Q: What does r2SCAN give for trigonal Cr5S6?
A: The colour CIELAB (L*) is 61, the colour CIELAB (a*) is 1, the colour CIELAB (b*) is 2 and the colour CIELAB (C*) is 2.

Task: estimate the r2SCAN+U result for Ba2CmMoO6 (space group P-1).
Answer: volume 15.4 Å³/atom